{"formula": "Sc₃Hf₅As₈", "sg": "R-3m", "xc": "r2SCAN meta-GGA", "ε_2^inter(3 eV)": 10, "ε_2^inter(5 eV)": 11}
{"formula": "Hf₂Cu₃Ga₄", "sg": "Cmce", "xc": "r2SCAN meta-GGA", "ε_2^inter(3 eV)": 14, "ε_2^inter(5 eV)": 12}
{"formula": "Zr₆GaSb₂", "sg": "P-62m", "xc": "r2SCAN meta-GGA", "ε_2^inter(0.5 eV)": 36, "ε_2^inter(0.75 eV)": 35, "ε_2^inter(1 eV)": 32, "ε_2^inter(1.25 eV)": 34, "ε_2^inter(1.5 eV)": 33, "ε_2^inter(2 eV)": 21}
{"formula": "C15 HfZn₂", "xc": "r2SCAN meta-GGA", "ε_2^inter(3 eV)": 8.9, "ε_2^inter(5 eV)": 9.3}
{"formula": "Ca₃Pd₆PtB₂", "sg": "R-3m", "xc": "r2SCAN meta-GGA", "ε_2^inter(0.5 eV)": 52, "ε_2^inter(0.75 eV)": 51, "ε_2^inter(1 eV)": 47, "ε_2^inter(1.25 eV)": 42, "ε_2^inter(1.5 eV)": 25, "ε_2^inter(2 eV)": 18}
{"formula": "Mg5InAl2", "sg": "I4/mcm", "xc": "r2SCAN meta-GGA", "ε_2^inter(3 eV)": 6.7, "ε_2^inter(5 eV)": 1.4}
{"formula": "ZrPd₉Ga₂", "sg": "P4/mmm", "xc": "r2SCAN meta-GGA", "ε_2^inter(0.5 eV)": 45, "ε_2^inter(0.75 eV)": 43, "ε_2^inter(1 eV)": 36, "ε_2^inter(1.25 eV)": 28, "ε_2^inter(1.5 eV)": 27, "ε_2^inter(2 eV)": 35}
{"formula": "La₃Pd₂₀Si₆", "sg": "Fm-3m", "xc": "r2SCAN meta-GGA", "ε_2^inter(3 eV)": 13, "ε_2^inter(5 eV)": 6.5}
{"formula": "YCu₂", "sg": "Imma", "xc": "r2SCAN meta-GGA", "ε_2^inter(3 eV)": 10, "ε_2^inter(5 eV)": 5.1}
{"formula": "ScCu₅Al₇", "sg": "Imm2", "xc": "r2SCAN meta-GGA", "ε_2^inter(0.5 eV)": 81, "ε_2^inter(0.75 eV)": 50, "ε_2^inter(1 eV)": 32, "ε_2^inter(1.25 eV)": 31, "ε_2^inter(1.5 eV)": 29, "ε_2^inter(2 eV)": 32}
{"formula": "FePdAl₂", "sg": "P4/mmm", "xc": "r2SCAN meta-GGA", "ε_2^inter(3 eV)": 9.4, "ε_2^inter(5 eV)": 9.9}
{"formula": "Y₂Pt₂In", "sg": "P4/mbm", "xc": "r2SCAN meta-GGA", "ε_2^inter(0.5 eV)": 65, "ε_2^inter(0.75 eV)": 53, "ε_2^inter(1 eV)": 34, "ε_2^inter(1.25 eV)": 22, "ε_2^inter(1.5 eV)": 17, "ε_2^inter(2 eV)": 17}